CdHgSSe (R3m) | Stillinger-Weber (force field) | bulk modulus B 59 GPa
Sc$_{6}$Sn$_{2}$N (P$\bar{3}$m1) | BLYP | volume 21.0 A^3/atom
SrCaNCl (R3m) | GGA-PBEsol | C33 103.2 GPa | C44 32.21 GPa | ν$_{H}$ 0.245 | longitudinal wave velocity of the polycrystalline aggregate 5.418 km s⁻¹ | transverse acoustic velocity v$_{T}$ in polycrystalline form 3.149 km s⁻¹ | Debye characteristic temperature from elastic data 380.5 K
IrPt$_{3}$ (Pmmm) | HSE | volume 14.8 A^3/atom
chalcopyrite zinc tin arsenide, ε$_{biax}$ = -1% in the (001) plane | LDA (remark: without LO-TO splitting) | highest Γ-point phonon frequency 257 cm-1
YTlSSe (P$\bar{6}$m2) | HSE | calculated band gap 1.86 eV
SrZn (Cmcm), keeping the SrAl lattice | r²SCAN | λ 0.524 | electron MFP at room temperature 5.220 nm
Hg$_{4}$ZnS$_{5}$ (I$\bar{4}$m2), +1% uniaxial strain parallel to [100] | optPBE-vdW (remark: without LO-TO splitting) | highest Γ-point phonon frequency 260 cm-1